Calculated properties

At the HSE level, MgRb₂IBr₃ [No. 71] (pressure: 1.5 GPa) shows a maximum distance from I to its first-shell neighbors of 2.805 Å and a volumetric change of -7.554 %.